Q: What does G0W0 from r2SCAN + r2SCAN relaxation energies give for Zr on B's site in BN in F-43m (remark: not converged with the cell's size; less sure for a partly filled d or f shell; the host's gap may be too narrow; not checked against measurements)?
A: The (+1/0) defect level above the top of the valence band is 5.14 eV.

Q: What does PBE0-D3(BJ) give for the gas-phase reaction IrCp(CO)(PH3) → IrCp(CO) + PH3 (remark: not checked against measurements; a ground state's spin is unsure)?
A: The BDE_298 is 248.0 kJ mol⁻¹ and the reaction entropy at 298 K and 1 bar is 167 J/(mol K).

Q: What does RPBE//rev-vdW-DF2 give for the reaction Mo(cyclo[CCHCHCHCH])(Cp)* → Mo(Cp)* + cyclo[CCHCHCHCH]* on Mo(321)?
A: The E_a from the adsorbed reactant is 0.26 eV.

Q: What does RPBE//r2SCAN+rVV10 give for the etch step *HfF + HF(g) → *HfF-F + H (on 1 O) (HF splitting its H-F bond; once the site has reacted with 1 HF) on clean (001)-oriented slab of monoclinic HfO₂ (1.06 nm² slab cell) (remark: not checked against measurements; the surface is metastable, as it has a lower form)?
A: The initial-state adsorption energy E_ads (negative values indicate binding) is -0.18 eV and the reaction energy ΔE_r from the isolated reactants to the product is -1.70 eV.

Q: What does ωB97M-V//ωB97X-D3(BJ) give for the gas-phase dissociation SiCpMe2 → SiCpMe + CH3 (remark: not checked against measurements)?
A: The bond dissociation energy D_0 is 2.01 eV.

Task: estimate the r2SCAN result for R3m InGaZnO₄ with 11.1% of the In atoms replaced by Sn (1.4×10²¹ cm⁻³) (crystalline, separate Ga and Zn layers, periodic dopants (q = 0), undoped r2SCAN cell, w/o SOC) (remark: not checked against measurements).
Answer: relative band velocity at E_F (doped/undoped, with the dopant-array band-folding correction) 0.99, spectral weight retained by the unfolded band at E_F 97 %, projection of the band onto Sn atoms at the Fermi surface 4.3 % and replaced-atom character of the undoped band at the Fermi surface 3.0 %

Task: estimate the scalar-relativistic ωB97M-V result for the isolated neutral Li–Ni diatomic system (lowest potential curve found, separated-atom asymptote set to zero) (remark: not checked against measurements).
Answer: pair potential V(r) at r = 0.3 Å 713.8 eV, pair potential V(r) at r = 0.35 Å 480.7 eV, pair potential V(r) at r = 0.4 Å 336.9 eV, pair potential V(r) at r = 0.45 Å 244.1 eV, pair potential V(r) at r = 0.5 Å 181.2 eV and pair potential V(r) at r = 0.6 Å 103.3 eV

Task: estimate the ωB97M-V//ωB97X-D3(BJ) result for gaseous MoCpMe(CO)⁺ (cation of: carbonyl(cyclopentadienyl)(methyl)molybdenum).
Answer: lowest-energy spin multiplicity 2